When the (0001) Ti₂Mo₅S₁₃ surface (#176) is calculated with r²SCAN, the r2SCAN-calculated hydrogen adsorption energy ΔE_H is -0.38 eV, the r2SCAN-calculated sulfur adsorption energy ΔE_S is -1.40 eV and the r²SCAN adsorption energy difference ΔE_H* − ΔE_S* is 1.02 eV.